With HSE06-D3(BJ)//r²SCAN+rVV10, we obtain for bis(ethylcyclopentadienyl)ruthenium adsorbed on a full inhibitor layer of (dimethylamino)trimethylsilane (bound by SiMe3(NMe2) + H* → SiC3H9* + C2H7N; 3.1 per nm²) on m-HfO2(-111) with surface hydroxyls present as bridging OH (2.3 nm⁻²) and terminal OH (2.3 nm⁻²) (slab cell with a surface area of 1.31 nm²) (remark: not checked against measurements; crowded by its periodic images) a non-dissociative adsorption energy (negative if bound) of -0.73 eV.